DFT results

| formula | symmetry | system | theory | remark | result |
|---|---|---|---|---|---|
| Hf4MgN5 | I4/m | - | DFT-r2SCAN | - | formation energy per atom -1.9 eV atom⁻¹ |
| BaMgBiF | P4/nmm | - | r2SCAN+rVV10 | - | net magnetization 0.0 μB per atom |
| UPt8 | I4/mmm | - | DFT-r2SCAN | - | density 20.41 g cm⁻³; formation energy ΔEcp relative to the most competing phases -21 meV/atom; cohesive energy per atom 6.09 eV atom⁻¹; D(EF) 0.73 per eV per atom |
| Ag8AlAs7Se16 | P-1 | NM calculation | r2SCANh | - | computed Eg^dir 1.07 eV; density 6.14 g cm⁻³ |
| ordered In0.125Ga0.875As | F-43m | interstitial carbon atom (C_i) | r2SCAN, against HSE06's band edges | - | donor ionization energy 0.17 eV; distance of the deepest charge transition level from the closer band edge 0.17 eV |
| (310)-oriented Hf4N4V surface | I4/m | - | DFT-r2SCAN | - | work function φ 2.6 eV |
| CeScSi | I4/mmm | temperature: 1600 | PET-OMat, by classical dynamics at 300 K | - | linear thermal expansion coefficient at 300 K from molecular dynamics with a universal interatomic potential 10.9 10⁻⁶/K |
| Au3In3Pd2 | P-62m | - | RPBE | on (11−21) | double-layer capacitance (RPBE) 17.2 μF/cm²; zero-charge potential calculated with the RPBE functional -0.38 V |
| O7P2RbY | P2_1/c | - | DD-r2SCANH with spin-orbit coupling | - | computed energy band gap 9.4 eV |
| alpha-O7P2Zn2 | - | - | DFT-HSE06 | - | computed energy band gap 5.9 eV |
| InS2Tl3 | C2/m | - | r2SCAN+rVV10 | - | density 7.67 g cm⁻³; formation energy ΔEcp relative to the most competing phases 72 meV/atom; cohesive energy per atom 3.05 eV atom⁻¹; D(EF) 0.09 per eV per atom |
| Ta5Mo4Fe | P4/mmm | - | DFT-r2SCAN | - | density 13.75 g cm⁻³; formation energy ΔEcp relative to the most competing phases 19 meV/atom; cohesive energy per atom 6.86 eV atom⁻¹; D(EF) 0.54 per eV per atom |
| (001)-oriented HfScSi2 surface | Amm2 | - | the study of adsorption in HSE06+D4 (starting from r2SCAN's structures) | - | CO adsorption energy (HSE06+D4) -2.04 eV |
| (01-18)-oriented CuLi2Mg2 surface | R-3m | - | DFT (LDA) | - | γ_surf 0.9 J/m^2 |
| La3MoO18Si6 | P3 | - | DFT-r2SCAN | the magnetic order is undecided | net magnetization 0.1 μB per atom |
| Al2La3O7 | I4/mmm | - | DFT-r2SCAN | - | B0 189 GPa |